DFT results

Calculations on the etch step (*O)3SiF + HF(g) → (*O)2SiF2 + *OH (HF breaking the Si-O back bond) on amorphous SiO2 with 1.4 free OH per nm² (at the Si that starts bonded to F at 1.58, O at 1.63, O at 1.63 and O at 1.65 Å, whose 1.65 Å bond breaks, 1.45 nm² cell) with r2SCAN+rVV10 (remark: one patch of a glass that a learned potential made; one site of one small amorphous model; other bonds change too; the surface is metastable, as it has a lower form; charges from the smooth valence density) yield a Bader charge of the reacting Si atom at the transition state of 3.25 e, a Bader charge of the reacting O atom at the transition state of -1.54 e, a Bader charge of the reacting F atom at the transition state of -0.79 e and a Bader charge of the reacting H atom at the transition state of 0.70 e.